Computed values

[HSE06 + Boltzmann transport with a constant mean free path] TiRuP [P-62m], r2SCAN structure (remark: not checked against measurements): Δρ⊥/ρ0 (orbital, averaged over three axes, Bλ = 100 T·nm) = 0.59 %, Δρ⊥/ρ0 (orbital, averaged over three axes, Bλ = 1000 T·nm) = 18 %, longitudinal orbital magnetoresistance Δρ/ρ at Bℓ = 100 T nm, averaged over three axes = 0.22 %, longitudinal orbital magnetoresistance Δρ/ρ at Bℓ = 1000 T nm, averaged over three axes = 6.3 %
[hybrid DFT (HSE06)] extra H atom at an interstitial site near the amorphous HfO2/amorphous InGaZn4O7 interface, 5.8 Å into the amorphous HfO2 from interface 2, bonded to 1 O at charge +1, bonded to 2 Hf at charge -1 (remark: one site in one model; a metastable level; this method missed its lab check): thermodynamic charge-state transition energy (0/-1) measured from the valence band top of amorphous InGaZn4O7 = 2.05 eV, depth of the (0/-1) defect level below the conduction band edge of amorphous InGaZn4O7 = 0.42 eV, thermodynamic charge-state transition energy (0/-1) measured from the valence band top of amorphous HfO2 = 1.90 eV, depth of the (0/-1) defect level below the conduction band edge of amorphous HfO2 = 3.65 eV
[r2SCAN+rVV10] a 4-layer stack of H-MoTe2 in AbA BcB CaC AbA stacking, sites lettered from the bottom, anions in capitals, doped by two symmetric gates, carriers at 300 K, atoms held fixed, steps are vacuum above minus below, each extrapolated to the plane midway between the outermost atoms (remark: this method missed its lab check): potential step ΔV at 3×10¹³ cm⁻² hole doping = -17.6 mV, potential step ΔV at 1×10¹³ cm⁻² hole doping = -65.0 mV, potential step ΔV at 0.3×10¹³ cm⁻² hole doping = -122.4 mV, potential step at charge neutrality = -157.7 mV, potential step ΔV at 0.3×10¹³ cm⁻² electron doping = -128.6 mV, potential step ΔV at 1×10¹³ cm⁻² electron doping = -77.8 mV
[binary-encounter-Bethe (BEB) theory on Hartree-Fock orbitals with an ωB97M-V threshold] gaseous ZnHMe, name: hydrido(methyl)zinc (remark: not checked against measurements): peak electron-impact TICS = 6.42 Å², electron kinetic energy at the ionisation cross-section peak (E_peak) = 75 eV
[HSE06 on r2SCAN geometries] amorphous In-Ga-Zn oxide (In:Ga:Zn = 5:1:6), Zn atom (bonded to 5 O at 1.95 to 2.29 Å), defect-free, quenched sample 3 (remark: such values missed their lab check; a learned potential made the glass): C_Q(⁶⁷Zn) = 21.1 MHz
[ωB97M-V//ωB97X-D3(BJ)] the gas-phase dissociative electron attachment e⁻ + CH2Ph → Ph + CH2⁻, parent molecule: benzyl radical (remark: not checked against measurements): thermochemical reaction threshold ΔE(0 K) = 4.65 eV
[harmonic transition-state theory on r2SCAN+rVV10//rev-vdW-DF2] the reaction Mo(CO)3* → Mo(CO)2* + CO* on Mo/N-terminated β-Mo2N(001) (remark: the same calculation in rev-vdW-DF2 missed its lab check on barriers; the surface itself rearranges; the saddle has no imaginary mode on a rigid slab): log10(k_rev/s⁻¹) at 300 °C, per site at unit coverages = 4.6
[PBEsol at r2SCAN's lattice] Si, (C_i + F_i) complex, charge 0, Cs symmetry, local vibrational mode: the highest of 3: harmonic mode frequency ω (64-site supercell, Brillouin zone sampled at one point) = 892 cm⁻¹